compound  case  theory  remark  quadrupole coupling C_Q of ¹⁷O [MHz]
a-InGaZnO$_{4}$ obtained at a quenching rate of 3 K ps⁻¹  O atom (bonded to 1 In, 1 Ga and 1 Zn at 1.82 to 2.13 Å), quenched, defect-free, sample ID 3  r²SCAN with semicore states  such values missed their lab check; a learned potential made the glass  4.57